Q: What does r²SCAN give for the Sn2ZnBeAs4(100) surface (I-42m, No. 121) (8.7 Å thick layer)?
A: The E_vac − EF is 4.6 eV.

Q: What does WC give for Ir substituting for Ga in zinc-blende GaAs (F-43m) (1 in 16) (remark: doubtful: the moment doesn't fit the electron count, so bands are partly filled on this k-mesh)?
A: The net spin magnetisation per cell is 0.570 Bohr magnetons and the maximum site-projected spin moment is 0.174 Bohr magnetons.

Q: What does rSCAN give for Pb6Se5Te (P-3m1, No. 164) (remark: doubtful)?
A: The electron effective mass m* is 0.16 mₑ.

Task: estimate the AM05 result for a neutral As interstitial in ZnCsAs (P-6m2, No. 187) (36-atom cell, μi = μi(pure element)) (remark: doubtful: it includes the strain energy of another functional's geometry).
Answer: formation energy E_f 1.1 eV

Q: What does HSE06 give for the monoclinic double perovskite NbInSr2O6(010) surface (11.5 Å thick layer)?
A: The theoretical band-gap energy is 4.2 eV.

Q: What does PBEsol give for the MnSc3C3(001) surface (Cmcm, No. 63) (4.7 Å thick layer)?
A: The theoretical band-gap energy is 0.0 eV.

Q: What does LDA give for the Cu3Ir(100) surface (P4/nmm, No. 129) (8.0 Å thick layer)?
A: The density of electronic states g(E) within roughly 0.2 eV on either side of the Fermi level is 0.594 states/eV per atom.

Q: What does r²SCAN give for Zn2Rh2Ba (I4/mmm, No. 139)?
A: The length of lattice vector a is 4.537 Å, the c-axis length is 9.903 Å, the ρ is 7.722 g/cc, the mean NN distance is 2.662 Å and the shortest interatomic contact is 2.488 Å.